First-principles data

When triclinic C14H16Sb2S6 in P-1, #2 (pressurized to 4 GPa) is calculated with HSE06+D3(BJ), the average volume per atom is 10.1 A^3/atom.